First-principles data

Na2S6Sn2Zn [Fdd2, #43] | OFR2 | calculated min. direct gap 1.88 eV; vs experimental value: band gap 2.71 eV (orthorhombic)